Computed values

Ga₄Pt₅Ca₂ (space group Fmmm); DFT-r2SCAN; plasma frequency ωp: 3.79 eV; rms band velocity at the Fermi level: 6.20 ×10⁵ m/s; interconnect figure of merit ρλ: 23.3 ×10⁻¹⁶ Ω m²; lowest free-carrier plasma energy: 2.54 eV; maximum plasma frequency: 5.22 eV; ρ0λ along the best axis: 13.4 ×10⁻¹⁶ Ω m²
Be₈CoTi₃ (space group R3m); DFT-r2SCAN; plasma frequency ωp: 0.58 eV; rms band velocity at the Fermi level: 1.94 ×10⁵ m/s; interconnect figure of merit ρλ: 316 ×10⁻¹⁶ Ω m²; lowest free-carrier plasma energy: 0.46 eV; maximum plasma frequency: 0.75 eV; ρ0λ along the best axis: 204 ×10⁻¹⁶ Ω m²
Cu₁₂Pd₃Rh (space group P4/mmm); DFT-r2SCAN; plasma frequency ωp: 5.60 eV; rms band velocity at the Fermi level: 5.76 ×10⁵ m/s; interconnect figure of merit ρλ: 9.95 ×10⁻¹⁶ Ω m²; lowest free-carrier plasma energy: 5.47 eV; maximum plasma frequency: 5.67 eV; ρ0λ along the best axis: 9.84 ×10⁻¹⁶ Ω m²
PtNi₂Ge (space group Cmcm); DFT-r2SCAN; plasma frequency ωp: 4.55 eV; rms band velocity at the Fermi level: 4.18 ×10⁵ m/s; interconnect figure of merit ρλ: 10.3 ×10⁻¹⁶ Ω m²; lowest free-carrier plasma energy: 4.32 eV; maximum plasma frequency: 4.81 eV; ρ0λ along the best axis: 9.13 ×10⁻¹⁶ Ω m²
In5Bi2Te (space group Cm); r²SCAN+rVV10; plasma frequency ωp: 5.44 eV; rms band velocity at the Fermi level: 8.62 ×10⁵ m/s; interconnect figure of merit ρλ: 15.5 ×10⁻¹⁶ Ω m²; lowest free-carrier plasma energy: 4.88 eV; maximum plasma frequency: 6.13 eV; ρ0λ along the best axis: 12.8 ×10⁻¹⁶ Ω m²
Zn₉Fe₄Zr₁₁ (space group Cmmm); DFT-r2SCAN; plasma frequency ωp: 2.08 eV; rms band velocity at the Fermi level: 2.44 ×10⁵ m/s; interconnect figure of merit ρλ: 29.9 ×10⁻¹⁶ Ω m²; lowest free-carrier plasma energy: 1.29 eV; maximum plasma frequency: 2.87 eV; ρ0λ along the best axis: 16.6 ×10⁻¹⁶ Ω m²
Hf6RhIn2 (space group P-62m); DFT-r2SCAN; plasma frequency ωp: 3.45 eV; rms band velocity at the Fermi level: 3.18 ×10⁵ m/s; interconnect figure of merit ρλ: 14.6 ×10⁻¹⁶ Ω m²; lowest free-carrier plasma energy: 1.94 eV; maximum plasma frequency: 5.31 eV; ρ0λ along the best axis: 7.03 ×10⁻¹⁶ Ω m²
ZrScY₂ (space group Amm2); DFT-r2SCAN; plasma frequency ωp: 2.23 eV; rms band velocity at the Fermi level: 2.33 ×10⁵ m/s; interconnect figure of merit ρλ: 25.2 ×10⁻¹⁶ Ω m²; lowest free-carrier plasma energy: 1.40 eV; maximum plasma frequency: 3.01 eV; ρ0λ along the best axis: 15.1 ×10⁻¹⁶ Ω m²